First-principles data

r²SCAN predicts that an O atom (bonded to 1 Ga and 3 Zn at 1.94 to 2.02 Å) in amorphous form of InGaZnO4 (undefected host, quenched structure no. 4) (remark: such values missed their lab check; a learned potential made the glass) has a quadrupole coupling C_Q of ¹⁷O of 1.29 MHz and a field-gradient asymmetry η of 0.80.
ωB97M-V//ωB97X-D3(BJ) predicts that the gas-phase dissociative ionization e⁻ + dmp → (CH3)2NCH2CH2CH + H⁺ + 2 e⁻ (parent molecule: 3-dimethylaminopropyl radical) (remark: not checked against measurements; a ground state's spin is unsure) has a thermochemical threshold energy at 0 K of 18.07 eV.
ωB97M-V//ωB97X-D3(BJ) predicts that the gas-phase dissociative ionization e⁻ + CoEt(CO)3 → Co(CO)3⁺ + C2H5 + 2 e⁻ (remark: not checked against measurements; far from the other functionals; the double hybrid and the other functionals disagree) has a thermochemical threshold energy at 0 K of 8.53 eV.
RPBE//rev-vdW-DF2 gives detachment of C2H5 from surface-bound W(C2H5), with both C2H5 and W staying adsorbed, on W(110) (remark: this method puts whole depositions too far uphill) a reaction energy (each species adsorbed separately) of -0.13 eV.